Computed values

formula & system & method & remark & Ir 4f7/2 core-level binding energy relative to E_F (calibrated against one experimental peak) [eV] & Ir 4f7/2 chemical shift referenced to the substrate's own Ir 4f7/2 line [eV] \\
\hline
pristine iridium (111) substrate & surface Ir atom (bonded to 9 Ir, and to Si of the adsorbate; 0.1 Å above the adsorbate-free surface's top heavy atom; one of 2 alike) beside reacted SiH2 (split into SiH (on Ir) and H (on Ir)), coverage = 0.98/nm2 & RPBE ΔSCF on r2SCAN+rVV10 geometries & its lab check passed, but had no case like this; other products may be lower & 60.41 & -0.40 \\